First-principles data

single Re atom on freestanding monolayer h-BN with one N vacancy by rev-vdW-DF2 on r2SCAN+rVV10 geometries (remark: the same calculation in r2SCAN+rVV10 missed its lab check) → relative energy of the deepest site (zero: adatom on pristine sheet) -5.38 eV, ETS for penetration vs. adatom on the pristine sheet -1.69 eV
one rhenium atom on free-standing graphene with a double vacancy whose 4 edge atoms are replaced by nitrogen by rev-vdW-DF2 on r2SCAN+rVV10 geometries (remark: the same calculation in r2SCAN+rVV10 missed its lab check) → relative energy of the deepest site (zero: adatom on pristine sheet) -6.87 eV, ETS for penetration vs. adatom on the pristine sheet -6.78 eV
one Re atom on free-standing monolayer 1H-WSe2 with one W vacancy by RPBE on r2SCAN+rVV10 geometries (remark: the same calculation in r2SCAN+rVV10 missed its lab check) → relative energy of the deepest site (zero: adatom on pristine sheet) -10.55 eV